Compound  Symmetry  Case  Method  Remark  Result
ordered Hf0.5Zr0.5O2  Pc, monoclinic  V_{O}–Si_{Hf} complex, polar orthorhombic phase, Hf and Zr in alternate (001) planes, charge -1, spin 1/2, on the O site with 2 Hf and 1 Zr at a mean 2.11 Å, about C1 symmetry, nucleus: Zr with 7 O at 2.09 to 2.29 Å, 3.12 Å from the atom with the most spin  DD-PBE0 on HSE06 geometries  the isotropic part lacks core polarization  ⁹¹Zr anisotropic hyperfine coupling constant b (A∥ = a + 2b) -4.07 MHz
GaN  -  Si_{Ga}–Mn_{Ga} complex, charge 0, spin 5/2, about Cs symmetry, nucleus: Si with 4 N at 1.74 to 1.79 Å, part of the defect, 3.18 Å from the atom with the most spin  DD-PBE0 on HSE06 geometries  -  Voronoi atomic spin population ρ 0.009 electrons
amorphous oxide with a metal composition of In:Ga:Zn = 3:2:1  -  Zn atom (bonded to 3 O and 1 H; to 4 O without the defect; 1.81 Å from the defect) at an O vacancy holding one H (charge -1; as H on metal; the missing O was bonded to 2 In, 1 Ga and 1 Zn; nearest metals Zn at 1.8 Å, Ga at 2.0 Å, In at 2.2 Å, In at 2.6 Å and In at 3.3 Å)  HSE06 on r2SCAN geometries  such values missed their lab check; a learned potential made the glass; it may ionize in a larger cell; metals trap two of the electrons, and in HSE06 such forms are almost never as stable as charge +1; includes a lasting rearrangement of the glass  ⁶⁷Zn NQCC (C_Q) 29.8 MHz
C on O's site with added H near the interface of amorphous SiO2 on amorphous InGaZnO4 (model 2)  -  6.6 Å into the amorphous InGaZnO4 from interface 1  DFT (r2SCAN)  one site in one model; includes a wider rearrangement of the stack; not checked against measurements  H binding energy at fixed charge state q = +2 (free-atom reference, positive = bound) 2.70 eV; H binding energy at fixed charge state q = +1 (free-atom reference, positive = bound) 3.11 eV
reaction 5 HfN(s) + Hf(N(CH3)2)3Cp(g) → 2 Hf3N4(s) + 21/4 C(s) + 23/4 CH4(g)  -  -  optB88-vdW//rev-vdW-DF2  this method missed its lab check, putting depositions too far uphill  electronic energy of reaction -7.21 eV; reaction free energy at 200 °C with each gas at 1 bar -10.17 eV; reaction free energy at 300 °C with each gas at 1 bar -10.69 eV; reaction free energy at 400 °C with each gas at 1 bar -11.20 eV
hydroxylated wurtzite ZnO(0001) (5.6 bridging OH/nm²)  -  C atom (in C2H3O2; bonded to 2 O and C) of the adsorbed product of the step OH* + AcOH → OAc* + H2O, coverage 0.92 per nm²  r2SCAN+rVV10  the slab has an unscreened polarization field; the product may have lower forms  length of the C–O bond 1.26 angstrom; d(C–C) 1.51 angstrom; z coordinate relative to the highest non-hydrogen atom of the slab without adsorbate 1.2 angstrom
a-In-Ga-O (cation ratio In:Ga = 2:1)  -  In atom (bonded to 5 O at 2.03 to 2.19 Å), defect-free, quenched sample 4  HSE06 on r2SCAN geometries  such values missed their lab check, which had only other elements; a learned potential made the glass; the sign means little, as η is near 1  ¹¹⁵In NMR quadrupolar coupling parameter C_Q -341 MHz
uncovered (100) face of Si0.5Ge0.5, reconstructed into asymmetric dimers with primitive (2×2) periodicity  -  surface Si atom (bonded to 2 Si and Ge, and to F of the adsorbate; 0.4 Å below the adsorbate-free surface's top heavy atom) beside reacted ClF3 (split into Cl (on Ge) and 3 × F (on Si)), coverage 0.82 per nm²  r2SCAN ΔSCF on r2SCAN+rVV10 geometries  one random arrangement of the alloy; other products may be lower  Si 2p3/2 binding energy (referenced to the vacuum level of the adsorbate-free surface, calibrated to one measured line) 104.80 eV; XPS chemical shift of Si 2p3/2 from the substrate component 0.59 eV; Si 2p3/2 initial-state shift vs. the substrate line 0.24 eV; Si 2p3/2 XPS shift due to final-state effects, measured from the substrate's own peak 0.35 eV
Al vacancy near the interface of Si3N4 on the polar faces of Al0.25Ga0.75N  -  3.9 Å into the Al0.25Ga0.75N from interface 2, the N face, (000-1), of Al0.25Ga0.75N against Si3N4, at a site bonded to 4 N  hybrid DFT (HSE06)  one site in one model; this method missed its lab check  (+1/0) charge transition level above the VBM of Al0.25Ga0.75N 1.07 eV; Ec − E(+1/0), Al0.25Ga0.75N 2.65 eV; thermodynamic charge-state transition energy (+1/0) measured from the valence band top of amorphous Si3N4 0.64 eV; trap level (+1/0) below EC of a-Si3N4 3.80 eV; (0/-1) charge transition level above the VBM of Al0.25Ga0.75N 1.58 eV; Ec − E(0/-1), Al0.25Ga0.75N 2.14 eV
the reaction MoOCl4* → MoCl4* + O* on Mo(321) precovered with 16.2 B per nm²  -  1.11 nm² cell  optB88-vdW//rev-vdW-DF2  the same calculation in rev-vdW-DF2 missed its lab check on clean surfaces' barriers; the search may have missed a lower arrangement of the layer; the barrier may be far too high, as the top wasn't joined to the reactant; no saddle, as the path falls straight to the products  energy of the highest point on the proposed path relative to the gas-phase reactant -3.27 eV
amorphous oxide with a metal composition of In:Ga:Zn = 1:4:1  -  Ga atom (bonded to 4 O; 3.65 Å from the defect) at an O vacancy (charge 0; the missing O was bonded to 3 Ga and 1 Zn; nearest metals Ga at 1.4 Å, Ga at 1.8 Å, Ga at 2.4 Å, Zn at 2.5 Å and Ga at 3.7 Å)  HSE06 on r2SCAN geometries  such values missed their lab check; a learned potential made the glass; the sign means little, as η is near 1  ⁷¹Ga C_Q 10.9 MHz
reaction of MoCl5 with HBr to form MoBrCl4 and HCl in the gas phase  -  -  transition-state theory with Eckart tunneling on ωB97M-V//ωB97X-D3(BJ)  this method missed its lab check on rates  log₁₀ of the second-order rate constant (cm³ molecule⁻¹ s⁻¹) in the infinite-pressure limit at 100 °C -17.2; log₁₀ of the second-order rate constant (cm³ molecule⁻¹ s⁻¹) in the infinite-pressure limit at 200 °C -16.4; log₁₀ of the second-order rate constant (cm³ molecule⁻¹ s⁻¹) in the infinite-pressure limit at 300 °C -15.9; log₁₀ of the second-order rate constant (cm³ molecule⁻¹ s⁻¹) in the infinite-pressure limit at 400 °C -15.5
low quartz (SiO2)  -  Zr_{Si}–Ga_{Si} complex, net spin 1 μB at charge 0 and 0 μB at charge -1  HISS + one-dimensional multiphonon theory with HSE06 coupling  the pair isn't bound at some charges; from an extrapolated curve; near or past the s-wave limit, so it only shows fast capture; depends on where the coupling is taken; such values missed their lab check badly, and real capture can be far faster  direct multiphonon hole capture cross-section at 300 K, charge state -1 2.2e-14 cm²
gas-phase dissociation MnCp(CO)2(OH2) → Mn(CO)2(OH2) + Cp  -  -  PBE0-D3(BJ)//ωB97X-D3(BJ)  not checked against measurements; the double hybrid and the other functionals disagree  bond strength (BDE, 0 K) 3.54 eV
a-Ga-Zn-O (cation ratio Ga:Zn = 2:1)  -  Ga atom (bonded to 5 O; 3.95 Å from the defect) at interstitial H (charge +1; as a hydroxyl; nearest metals Zn at 2.4 Å, Ga at 2.4 Å, Ga at 2.5 Å, Zn at 2.6 Å and Ga at 2.7 Å)  LAK on r2SCAN geometries  such values missed their lab check; a learned potential made the glass  ⁷¹Ga C_Q 21.8 MHz
a-Ga-Zn-O (cation ratio Ga:Zn = 5:1)  -  Ga atom (bonded to 4 O at 1.78 to 1.89 Å), defect-free, quenched sample 7  HSE06 on r2SCAN geometries  such values missed their lab check; a learned potential made the glass  ⁷¹Ga C_Q -15.1 MHz
a-Ga-Zn-O (cation ratio Ga:Zn = 1:5)  -  O atom (bonded to 2 Ga and 1 Zn; 3.49 Å from the defect) at interstitial H (charge -1; as H on metal; nearest metals Zn at 1.5 Å, Zn at 2.0 Å, Zn at 2.7 Å, Zn at 2.8 Å and Zn at 3.0 Å)  DFT (r2SCAN)  not checked against measurements; a learned potential made the glass; usually not the lowest form at this charge; without the cell's charged background, about 0.2 eV higher per unit of positive charge; with the core hole its sign may differ  initial-state ΔBE(O 1s) vs. the O mean in the defect-free film -0.33 eV; change in the atom's initial-state O 1s binding energy on introducing the defect -0.15 eV
HfO2  Pca21, orthorhombic  polar orthorhombic structure, axes b < c < a, in tension along [100], other stresses relaxed  HSE06 on r2SCAN geometries  the same calculation in r2SCAN missed its lab check; the functionals may not fail in the same way  theoretical tensile strength (estimated at the strain of the r2SCAN stress peak) 9.34 GPa
heavily sulfur-doped AlAs (F-43m, 1.4×10²¹ dopant atoms/cm³ on 6.25% of the arsenic sites)  -  periodic array of neutral dopants, at the undoped r2SCAN lattice, no spin-orbit coupling  LAK on r2SCAN geometries  the same calculation in HSE06 missed its lab check  EF − E_VBM 2.652 eV; electron optical mass 0.462 mₑ; bare free-carrier plasmon energy 2.02 eV
wurtzite AlN  P63mc  Li on Al's site next to Y on Al's site, charge -2, atom: Li with 4 N at 1.99 to 2.12 Å, part of the defect  DFT (r2SCAN)  -  net Bader charge on Li in the ground state 0.83 e
a single Pt adatom on Cu(100) under 3% of biaxial tension  -  -  RPBE  not checked against measurements  adatom migration barrier for hopping in the most favourable direction 0.981 eV; exchange-mechanism migration barrier of the adatom at the surface 0.455 eV
bare CoSi2(111), ending in a Si-Co-Si trilayer  -  Ti atom (bonded to 4 Br, and to Co and 3 Si of the surface) of intact adsorbed TiBr4, coverage 0.91 per nm²  PBEsol ΔSCF on r2SCAN+rVV10 geometries  its lab check passed, but had no case like this; partly dissociated, with a bond stretched by over 18%; its calibration, in a metal, may not carry over; at best metastable, as a reacted form is lower; less sure for a transition metal in a compound  Ti 2p3/2 binding energy (referenced to the Fermi level, calibrated to one measured line) 454.98 eV
hexagonal La2O3  P-3m1, trigonal  V_{O}–Al_{La} complex, charge +1, spin 1/2, on the O site with 6 La at a mean 2.73 Å, about Cs symmetry, nucleus: La with 7 O at 2.35 to 2.77 Å, 3.82 Å from the atom with the most spin, mean of 2 alike  DD-PBE0 on HSE06 geometries  the isotropic part lacks core polarization  ¹³⁹La isotropic hyperfine coupling constant 14.5 MHz; lanthanum-139 axial hyperfine parameter b (with A∥ = a + 2b) 0.20 MHz
clean RuAl(110) surface  -  ordered monolayer of the amine C12H27N (R-NH2 → RNH2*, R = dodecyl), 3.99 molecules per nm², 1 per cell  rev-vdW-DF2  this kind of calculation missed its lab check; r2SCAN+rVV10's magnetism here may be an artefact; such changes were mostly too negative  WF shift vs. uncoated substrate -2.60 eV